First-principles data

Calculations on N substituting for O (next to 2 Al and 1 V) in AlVO4 in Pnc2 (1 in 16) with r²SCAN yield a theoretical width of the largest electronic gap close to E_F of 1.438 eV and a theoretical energy of the lowest unoccupied state relative to the highest occupied state of 1.438 eV.